Computed values

Compound & Space group & Case & Functional & Electronic density of states near the Fermi level (within about 0.4 eV) [states/eV per atom] \\
\hline
tetragonal InIr2W & #123 & Pb-for-In substitution (Pb(In)), 1 of 8 replaced & r²SCAN & 0.450 \\
Pd3Te8 & R-3 & neutral Te-on-Pd antisite, 33-atom cell & optPBE-vdW & 0.533 \\
orthorhombic Pb4Si4Ge5C3 & #44 & - & GGA-PBEsol & 0.316 \\
monoclinic Zr2Al4C5 & #12 & - & mBEEF & 0.150 \\